Computed values

Crystal  Symmetry  System  Functional  Remark  Surface formation energy [J/m^2]
ScHfP$_2$(10$\bar{1}$0) slab  R$\bar{3}$m, No. 166  t$_{film}$ = 10.6 Å  PBEsol  -  2.21
MgPb2S3  Immm  (100) surface, 7.9 Å film  PBEsol  -  0.54
LaScRhSi$_2$(100) slab  I$\bar{4}$m2, No. 119  t$_{film}$ = 8.3 Å  r2SCAN  -  1.61
BaMgAg$_2$In(100) slab  I$\bar{4}$m2, No. 119  t$_{film}$ = 9.0 Å  GAM  doubtful: it includes the strain energy of another functional's geometry  0.54
Sc2W2C3  C2/m  (001) surface, 5.2 Å film  HSE06  doubtful: it includes the strain energy of another functional's geometry  2.40
Nb$_6$WMo$_5$(001) slab  Immm, No. 71  t$_{film}$ = 6.8 Å  r2SCAN  -  2.82
Y$_6$SbTe$_3$S$_2$(010) slab  C2/m, No. 12  t$_{film}$ = 12.3 Å  r2SCAN+rVV10  -  1.12
C40 TaSi2  P6422  (11-20) surface, 3.2 Å film  PET-MAD-S 1.6 (machine-learned potential)  -  2.04
IrSi(010) slab  P2$_1$/c, No. 14  t$_{film}$ = 6.8 Å  r2SCAN  -  2.10
LaYCu$_2$O$_4$(11$\bar{2}$0) slab  P$\bar{3}$m1, No. 164  t$_{film}$ = 5.5 Å  PBEsol  -  0.90
NiAl$_6$(10$\bar{1}$0) slab  R$\bar{3}$, No. 148  t$_{film}$ = 10.5 Å  PBEsol  -  1.13
Lu$_2$Ge$_2$O$_7$(110) slab  C2/m, No. 12  t$_{film}$ = 5.4 Å  HSE06  -  1.05